DFT results

formula & case & functional & remark & result \\
\hline
(101) face of alpha-cristobalite SiO$_2$ carrying 4.9 hydroxyls per square nanometre as single silanols & Ir atom (in a molecule with no bond to the surface; bonded to 9 C) of intact adsorbed (1,5-cyclooctadiene)(ethylcyclopentadienyl)iridium, adsorbed at a surface density of 0.61 × 10¹⁴ per cm² & r2SCAN ΔSCF on r2SCAN+rVV10 geometries & its lab check passed, but had no case like this; its calibration, in a metal, may not carry over; less sure for a transition metal in a compound & E$_B$(Ir 4f7/2) (adsorbate-free surface E$_{vac}$ = 0, calibrated to one experimental line) 66.78 eV \\
bare (111)-oriented iridium surface & surface Ir atom (bonded to 9 Ir, and to P of the adsorbate; 0.2 Å above the adsorbate-free surface's top heavy atom) beside intact adsorbed PCl3, adsorbed at a surface density of 0.98 × 10¹⁴ per cm² & r2SCAN ΔSCF on r2SCAN+rVV10 geometries & its lab check passed, but had no case like this; at best metastable, as a reacted form is lower & Ir 4f7/2 core-level binding energy relative to E$_F$ (calibrated against one experimental peak) 60.86 eV; Ir 4f7/2 BE shift from the substrate signal 0.05 eV; initial-state part of BE(Ir 4f7/2) − BE(substrate Ir 4f7/2) -0.23 eV; final-state relaxation term in BE(Ir 4f7/2) − BE(substrate Ir 4f7/2) 0.28 eV \\